## a-InGaZnO4 (cooling rate 3 K/ps), Ga atom (with a share of the trapped electrons; neighbours O at 1.86, 1.90 and 1.97 Å; nearest metal In at 2.72 Å; 3.58 Å from the defect) at interstitial H (charge -1; as a hydroxyl; nearest metals Ga at 2.6 Å, Ga at 2.6 Å, Zn at 3.1 Å, Zn at 3.1 Å and Zn at 3.2 Å)
r²SCAN results
remark: such values missed their lab check; a learned potential made the glass; metals trap two of the electrons, and in HSE06 such forms are almost never as stable as charge +1; includes a lasting rearrangement of the glass
quadrupole coupling C_Q of ⁷¹Ga: -16.9 MHz
field-gradient asymmetry η: 0.46